DFT results

[HSE06] LaRh6Ge3Sb [P-6m2]: calculated band gap = 0.0 eV
[r²SCAN] Sr2Rh4Sn3As [P-4m2]: bulk modulus = 102 GPa